* HCOOH(ads) → COOH(ads) + H(ads) on Rh(111) with 1.3 nm⁻² of preadsorbed hexafluoroacetylacetonate, 1.57 nm² cell, hfac: hexafluoroacetylacetonate: harmonic transition-state theory on optB88-vdW//rev-vdW-DF2 (remark: the same calculation in rev-vdW-DF2 missed its lab check on clean surfaces' barriers; any barrier to entering the layer is left out) base-10 logarithm of the reaction probability per incident gas molecule at 300 °C, if not blocked by the layer -0.5
* reaction AlH(EtCp)* → Al(EtCp)* + H* on Al-terminated NiAl(100): rev-vdW-DF2 (remark: this method puts whole depositions too far uphill; an adsorbate's ring lies on the surface, and has nearly left its metal) surface reaction energy ΔE, each adsorbate in its own cell 0.03 eV
* HF-modified AlN(0001) (8.0 HF adsorbed per nm², top Al initially 75% OH-capped and 25% H₂O-capped), 1.00 nm² cell: r2SCAN+rVV10 (remark: a rebuilt layer, which a real surface needn't reach; the polar slab has an unscreened field; the starting surface has a lower form) vacuum level offset between the modified and unmodified surfaces (modified minus unmodified), referenced to the bulk-like region of the slab 0.26 eV
* the reaction HCOOH* → HCO* + OH* on Ru(10-15) precovered with 1.8 acac per nm², 1.69 nm² cell, acac: acetylacetonate: r2SCAN+rVV10//rev-vdW-DF2 (remark: the same calculation in rev-vdW-DF2 missed its lab check on clean surfaces' barriers) activation energy from the adsorbed reactant 0.45 eV, activation energy of the reverse reaction from the separately adsorbed products 1.43 eV
* baddeleyite (ZrO₂), Si_{Zr}-Ta_{Zr} associate, charge +1, C1 symmetry, atom: the defect's Si, with 4 O as neighbours: r2SCAN meta-GGA Einstein frequency along the stiffest axis (all other atoms fixed) 634 cm^-1, Einstein-oscillator wavenumber ν̃_E for one atom vibrating along its second-stiffest axis in an otherwise rigid lattice 608 cm^-1, lowest vibrational wavenumber from the single-atom partial Hessian (all other atoms frozen) 508 cm^-1
* monoclinic HfO2 [P21/c], C on O's site next to La on Hf's site, on the O site with 4 Hf neighbours at a mean 2.20 Å, net spin 0 μB at charge -1 and 1 μB at charge -2, in a metastable form at charge -2: HSE06 + one-dimensional multiphonon theory (remark: a lower electronic state was found; from an extrapolated curve; such values missed their lab check badly, and real capture can be far faster) σ_n(T = 300 K) for direct multiphonon capture of an electron at a defect of charge -1 1.9e-18 cm², σ_n(T = 150 K) for direct multiphonon capture of an electron at a defect of charge -1 5.5e-20 cm², σ_n(T = 450 K) for direct multiphonon capture of an electron at a defect of charge -1 1e-17 cm², nonradiative electron capture coefficient at 300 K, direct multiphonon emission, for a center initially in charge state -1 1.8e-11 cm³/s, thermal activation energy of σ_n near 300 K, electron capture at q = -1 0.12 eV
* α-quartz GeO2 [P3121], Y on Ge's site, net spin 1 μB at charge +2 and 2 μB at charge +1: DD-r2SCAN (remark: it has rearranged away from the named sites; the same atoms are lower as another defect; the spin is unsure; may be a broken-symmetry spin state) offset ΔQ of the potential energy curve minima for charge states +2 and +1 3.25 amu^½ Å, maximum ionic displacement between the +2 and +1 charge states 0.27 Å
* clean amorphous Al₂O₃ surface, C atom (bonded to 2 H, C and Zn) of intact adsorbed ZnEt2, coverage 0.90 per nm²: PBEsol ΔSCF on r2SCAN+rVV10 geometries (remark: not checked against measurements; one small patch, and a learned potential made the glass; at best metastable, as a reacted form is lower; a bond of the surface opens) C 1s core-level shift vs. C bonded to 2 H, C and Zn in gas-phase ZnEt2 -0.52 eV
* the gas-phase ligand exchange Ru(CH3)F4 + Al(CH3)3 → Ru(CH3)2F3 + Al(CH3)2F: PW6B95-D3(BJ)//ωB97X-D3(BJ) (remark: not checked against measurements) H(products) − H(reactants) at 298 K -140.0 kJ mol⁻¹
* quartz (SiO₂) [P3₂21], C_{O}-Mg_{Si} associate, in its lowest form at each charge: HSE06 hybrid DFT (remark: the spin is unsure; the supercell may bias an open shell's anisotropy; not checked against measurements) strain derivative of the formation energy in charge state 0 under tensile biaxial strain in the (001) plane 102 meV/%, strain derivative of the defect formation energy for uniaxial stress along [100] (tensile strain positive), charge state 0, minimum over defect orientations -70 meV/%, strain sensitivity of the defect formation energy under [100] uniaxial tensile stress, signed maximum over orientations (q = 0) 158 meV/%
* adsorbed MoO₂Br₂ on Mo(110) with preadsorbed C₂H₅ at 3.6 per nm², 1.12 nm² cell: r2SCAN+rVV10//rev-vdW-DF2 (remark: the same calculation in rev-vdW-DF2 missed its lab check on clean surfaces; the layer rearranges into a higher form than its reference, and a lower one may exist; it may split as it lands) change in adsorption energy relative to the clean surface (positive = weaker binding) 0.68 eV
* the reaction Pt(CH3)3(Cp)* → Pt(CH3)3* + (Cp)* on Si-terminated PtSi(011) (axes b < a < c) precovered with 17.7 Pt per nm², 1.58 nm² cell: rev-vdW-DF2 (remark: the barrier may be far too high, as the path may not begin at the reactant's lowest pose; the surface itself rearranges) d_TS(Pt-C), breaking bond 2.54 Å, ν‡ (magnitude of the imaginary frequency, fixed slab) 39 cm^-1, net charge on the adsorbate at the saddle point (Bader partitioning) 0.28 e, ZPE correction to the forward barrier 0.01 eV
* Si(100)-p(2×2) buckled-dimer surface, adsorbate-free, reaction SiH2Cl2 → SiH2Cl* + Cl* (dissociative adsorption), 1.18 nm² cell: r2SCAN+rVV10 length of the new Si-Si bond in the product 2.33 Å, final length of the Cl-Si bond formed in the reaction 2.08 Å
* Ni [Fm-3m], freestanding 0.8-nm-thick (111)-oriented thin film, 4 atomic layers, 300 K, current along [1-21]: RPBE on rescaled PBEsol geometries (remark: not checked against measurements) ballistic electrical conductance per unit width with a rigid -0.2 eV shift of the Fermi level 15.8 G₀/nm, ballistic electrical conductance per unit width with a rigid -0.1 eV shift of the Fermi level 15.9 G₀/nm, ballistic electrical conductance per unit width with a rigid +0.1 eV shift of the Fermi level 15.6 G₀/nm, ballistic electrical conductance per unit width with a rigid +0.2 eV shift of the Fermi level 15.2 G₀/nm
* wurtzite GaN [P63mc], Li on Ga's site next to S on N's site, charge 0, spin 1/2, about Cs symmetry, nucleus: Ga with 4 N at 1.93 to 1.94 Å, 1.94 Å from the atom with the most spin, mean of 2 alike: HSE06 hybrid DFT ⁶⁹Ga quadrupolar coupling constant C_Q 11.5 MHz, asymmetry parameter of the electric-field-gradient (EFG) tensor 0.70, Voronoi atomic spin population ρ -0.007 electrons, s-orbital spin population in the atom's PAW sphere -0.006 electrons, integrated p spin density inside the atomic PAW sphere -0.011 electrons, integrated d spin density inside the atomic PAW sphere 0.009 electrons
* aqueous-phase [Cu(C₆H₈N₃O₂)(H₂O)₄]+, octahedral, doublet, ligand bound by 1 amine N and 1 ring N, protonated at ring N; ligand, in any protonation state: L-histidinate: ωB97M-V/SMD//B3LYP-D4 with 12 explicit outer waters sum of IAO charges on the outer-shell water molecules 0.08 e
* free-standing Hf₀.₅Zr₀.₅O₂ slab (parent phase: tetragonal P42/nmc, orientation: (100), cation layers: 8), indexed on a 3.6 × 3.6 × 5.2 Å cell, Hf and Zr in alternate planes, with 1 H2O taken up on each face per 37 Å² cell: PBEsol on r2SCAN+rVV10 geometries (remark: the same calculation in r2SCAN+rVV10 missed its lab check; the bare film is only metastable; it may have no barrier to the lower form; only metastable) reaction energy per H₂O taken up by the bare film (negative if exothermic) -2.087 eV
* non-crystalline In–Ga–Zn oxide with [In]:[Ga]:[Zn] = 3:2:1, In atom (bonded to 6 O; 3.11 Å from the defect) at an O vacancy holding one H (charge -1; as H on metal; the missing O was bonded to 1 In, 1 Ga and 1 Zn; nearest metals In at 1.7 Å, Ga at 1.8 Å, Ga at 2.7 Å, Ga at 3.1 Å and In at 3.7 Å): HSE06 on r2SCAN geometries (remark: such values missed their lab check, which had only other elements; a learned potential made the glass; metals trap two of the electrons, and in HSE06 such forms are almost never as stable as charge +1; includes a lasting rearrangement of the glass; the sign means little, as η is near 1) ¹¹⁵In quadrupolar coupling constant C_Q -169 MHz
* Al(C₂H₅)₂I(ads) → Al(C₂H₅)I(ads) + C₂H₅(ads) on η2-phase CuAl(001), Al/Cu-terminated, Miller indices referred to axes b < c < a: r2SCAN+rVV10//rev-vdW-DF2 (remark: this method puts whole depositions too far uphill) surface reaction energy ΔE, each adsorbate in its own cell 0.02 eV
* NH₂/NH-terminated β-Si₃N₄(0001) (6.0 and 6.0 nm⁻², respectively), reaction N-SiH2(NHtBu)* + N → N-SiH(NHtBu)* + NH (hydrogen abstraction by a radical; following N-H* + SiH2(NHtBu)2 → N-SiH2(NHtBu)* + tBuNH2; the grafted Si is bonded to one NH of the surface), 1.50 nm² cell: HSE06-D3(BJ)//r2SCAN+rVV10 (remark: not checked against measurements; no other adsorption site was searched) E_ads before reaction (negative = bound) -0.12 eV
* gaseous Ni(OH)(dmap)⁻, doublet, anion of: (1-dimethylamino-2-propoxo)(hydroxo)nickel: ωB97X-D3(BJ) zero-point vibrational energy 4.989 eV
* elementary step SiFI* → SiF* + I* at the Co/Si-terminated (110) surface of CoSi₂: rev-vdW-DF2 (remark: not checked against measurements) surface reaction energy ΔE, each adsorbate in its own cell -0.61 eV
* zinc-blende InP [F-43m], P on In's site next to Sn on In's site, charge +1, Cs symmetry, local vibrational mode: the 2nd highest of 11: RPBE at r2SCAN's lattice harmonic mode frequency ω (64-site supercell, Brillouin zone sampled at one point) 397 cm^-1
* monoclinic Ga₂O₃, vanadium-on-Ga substitution, octahedral Ga site, charge +2, no free-carrier scattering, 1e20 defects/cm³: r2SCAN + T-matrix and Boltzmann transport (remark: this method missed its lab check on dopants that give free carriers; the change in the bonds probably reaches beyond the atoms calculated) average inverse relaxation time for phonon-defect scattering at 1.5 THz (mass term only) 0.030 ns⁻¹, average inverse relaxation time for phonon-defect scattering at 2 THz (mass term only) 0.11 ns⁻¹, average inverse relaxation time for phonon-defect scattering at 3 THz (mass term only) 0.52 ns⁻¹, average inverse relaxation time for phonon-defect scattering at 4 THz (mass term only) 3.9 ns⁻¹, average inverse relaxation time for phonon-defect scattering at 6 THz (mass term only) 8.8 ns⁻¹
* amorphous In-Zn oxide (In:Zn = 1:3), In atom (bonded to 4 O; 2.50 Å from the defect) at interstitial H (charge -1; as H on metal; nearest metals Zn at 1.7 Å, In at 1.9 Å, Zn at 2.2 Å, In at 2.5 Å and Zn at 2.9 Å): LAK on r2SCAN geometries (remark: such values missed their lab check, which had only other elements; a learned potential made the glass; usually not the lowest form at this charge) ¹¹⁵In quadrupolar coupling constant C_Q 273 MHz
* amorphous InGaZnO4 of low density (4.75 g/cm³), In atom (neighbours O at 2.07, 2.12, 2.17, 2.20 and 2.22 Å; nearest metal Zn at 2.89 Å; 3.71 Å from the defect) at an O vacancy holding one H (charge 0; as H on metal; the missing O was bonded to 3 In; nearest metals In at 1.8 Å, In at 2.0 Å, In at 2.2 Å, Zn at 3.1 Å and Zn at 3.3 Å): HSE06 on r2SCAN geometries (remark: a learned potential made the glass; it may ionize in a larger cell; this form is never the stable one in HSE06) s-orbital spin population in the atom's PAW sphere 0.001 electrons, p component of the local spin magnetization in the PAW sphere 0.000 electrons, on-site d spin population (PAW sphere) 0.000 electrons
* individual cobalt atom adsorbed on Cu(111) with 1/4 ML of cobalt embedded in the first atomic layer: transition-state theory on r2SCAN+rVV10 with PBEsol's prefactor (remark: not checked against measurements; the added element's arrangement is assumed; the prefactor is assumed, and may be tenfold off) rate per path of the adatom exchange mechanism with a surface-layer atom at 25 °C 1.6e-13 s⁻¹, rate per path of the adatom exchange mechanism with a surface-layer atom at 100 °C 1.7e-08 s⁻¹, rate per path of the adatom exchange mechanism with a surface-layer atom at 250 °C 0.010 s⁻¹, rate per path of the adatom exchange mechanism with a surface-layer atom at 400 °C 16 s⁻¹
* bixbyite In₂O₃ [Ia-3], point defect Te_{O}, charge +1, spin 1/2, about C1 symmetry, nucleus: O with 4 In at 2.14 to 2.28 Å, 3.36 Å from the atom with the most spin: r2SCAN on HSE06 geometries (remark: this charge is never the stable one) ¹⁷O C_Q -2.01 MHz, Voronoi atomic spin population ρ 0.061 electrons
* non-crystalline In–Ga–Zn oxide with [In]:[Ga]:[Zn] = 2:1:3, Zn atom (neighbours O at 1.84, 1.85 and 1.96 Å; nearest metal In at 3.03 Å; 2.2 Å from the defect) at an O vacancy (charge +2; the missing O was bonded to 1 Ga and 3 Zn; nearest metals Zn at 2.2 Å, Ga at 2.2 Å, Zn at 2.2 Å, Zn at 2.6 Å and Ga at 3.2 Å): HSE06 on r2SCAN geometries (remark: such values missed their lab check; a learned potential made the glass; includes a lasting rearrangement of the glass) C_Q(⁶⁷Zn) 58.8 MHz, EFG tensor asymmetry 0.46
* formation of the [Co(C₆H₄O₇)(H₂O)₃]⁻ anion by H⁺ release from aqueous [Co(C₆H₅O₇)(H₂O)₃], ligand, in any protonation state: citrate: r2SCAN-D4/SMD//B3LYP-D4 with 12 explicit outer waters (remark: the same calculation in ωB97M-V/SMD missed its lab check; the method's mean absolute error on like measurements is 2.6 log units) −log K_a at 25 °C 4.7
* non-crystalline In-Zn oxide of metal composition In:Zn = 1:5, H atom (neighbours In at 1.81 Å (which has 4 O), In at 1.92 Å (5 O); nearest O at 2.75 and 2.85 Å) at an O vacancy holding one H (charge 0; as H on metal; the missing O was bonded to 3 In; nearest metals In at 2.1 Å, In at 2.2 Å, In at 2.8 Å, In at 3.5 Å and Zn at 3.6 Å): r2SCAN meta-GGA (remark: a learned potential made the glass; it may ionize in a larger cell; this form is never the stable one in HSE06) s-orbital spin population in the atom's PAW sphere 0.011 electrons
* bare, unpassivated NiSi(010) (space group No. 62, Pnma setting, b shortest), Si atom (bonded to 3 H and N, and to 2 Ni of the surface) of intact adsorbed SiH3(NEt2), coverage 0.89 per nm²: r2SCAN on r2SCAN+rVV10 geometries (remark: the thin slab distorts; the surface is metastable, as it has a lower form) Si Bader charge (ground state) 2.21 e, Bader charge of Si with the core hole (hole charge included) 1.13 e, increase in the adsorbate's Bader electron population with the core hole (an overestimate of the charge transfer) 1.04